First-principles data

Mg₂Ni₃Si (space group R3̄m), Niᵢ diffusion, path: the easiest; r2SCAN on a learned potential's paths; diffusion barrier: 0.31 eV
bixbyite scandia, Bᵢ diffusion, triply positive; r2SCAN meta-GGA (remark: this method missed its lab check); three-dimensional diffusion barrier: 2.23 eV
wurtzite aluminum nitride, Kᵢ diffusion, singly positive; HSE06 hybrid DFT (remark: r2SCAN's barrier changed by +0.34 eV from the smaller supercell to the larger, so it may not be converged in the cell's size); E_mig within the (0 0 1) plane: 0.94 eV
α-quartz silica, V_O-mediated C_O diffusion, doubly negative; HSE06 hybrid DFT (remark: The r2SCAN search in the smaller supercell gave a path whose top lies 0.4 eV above this path's highest saddle in that same cell; In r2SCAN a form with the empty site further from the guest, or the host further rearranged, lies up to 0.8 eV below the lowest compact form; The r2SCAN search in 72 sites also met a path whose top is at only about 4.2 eV; The lowest form's or the saddle's largest moves, in the smaller cell and then in HSE06, add up to over 0.8 Å, so HSE06's value is less sure); migration barrier along [0 0 1]: 4.41 eV; highest TS energy among impurity hops: 4.52 eV
zinc-blende gallium arsenide, Alᵢ diffusion, singly positive; HSE06 hybrid DFT; three-dimensional migration energy: 1.45 eV
rock-salt lithium bromide, bromine vacancy diffusion, singly positive; CCSD(T) embedded in RPA+; 1NN hop barrier (d = 3.87 Å): 0.71 eV
diamond-cubic carbon, Caᵢ diffusion, doubly positive, unpaired electrons: 2; RPA+ on r2SCAN's orbitals (remark: In r2SCAN a form with the displaced host atom further from the guest, or the host further rearranged, lies up to 0.6 eV below the lowest compact form; If the spin changes on the way, to 0 unpaired electrons, the barrier in r2SCAN could be as low as 2.29 eV, or lower if opposite spins part; If the spin changes on the way, to 0 unpaired electrons, the barrier in HSE06 could be as low as 2.50 eV, or lower if opposite spins part; r2SCAN's own value at that k-point differs by 0.38 eV from that with the cell's usual sampling, so the defect's levels disperse or its state differs); three-dimensional diffusion barrier: 2.76 eV
corundum aluminum oxide, V_O-mediated F_O diffusion, triply positive; HSE06 hybrid DFT (remark: The guest and the vacancy have formal charges of one sign, so they may repel, and be kept together only by the definition; this method missed its lab check); three-dimensional diffusion barrier: 1.50 eV